Hg3In2Se6 [R3, rhombohedral] / HSE / calculated band gap: 0.95 eV